First-principles data

HSE06 hybrid DFT predicts that substitutional Ca on the Ga site (Ca_Ga) in GaN (in the q = -1 charge state) has an on-site spring constant k_min of calcium in the most compliant direction of 13.3 eV/Å², a Ca self-force constant in the principal direction of intermediate stiffness of 15.8 eV/Å² and a largest eigenvalue of the on-site force-constant matrix of Ca of 15.8 eV/Å². DFT (PBEsol) predicts that a Ca substitutional (Ca_C) in cubic diamond (C) (in the q = -2 charge state) (remark: from a small supercell, whose images affect the defect strongly) has a direction-independent on-site spring constant k of calcium of 27.8 eV/Å². DFT (PBEsol) gives substitutional Ca on the Hf site (Ca_Hf) in monoclinic HfO2 (in the q = -2 charge state) an on-site spring constant k_min of calcium in the most compliant direction of 12.0 eV/Å², a Ca self-force constant in the principal direction of intermediate stiffness of 14.2 eV/Å² and a largest eigenvalue of the on-site force-constant matrix of Ca of 15.2 eV/Å².